Calculated properties

GFN1-xTB (tight binding) gives ordered WS₁.₂₅Se₀.₇₅ (Pm, #6) (Pm order with 18% unlike pairs) an energy difference ΔE with respect to the Pm arrangement having 25% dissimilar-atom pairs of -1.462 meV/atom.